Simulation summary

compound & space group & case & functional & remark & result \\
\hline
Ni3GeSi & P-6m2 & (11-20) surface, 11.4 Å film & HSE & - & theoretical band gap 0.00 eV \\
hexagonal iron gallium sulfide (Fe2Ga2S5) & P63/mmc, No. 194 & two-dimensional structure, 2L & r²SCAN & not the ground state; doubtful: the cells may differ in a second way, such as a distortion that only some of them made, so their differences needn't come from the stated change & density of states within about 0.2 eV of the Fermi level 0.353 states/eV per atom \\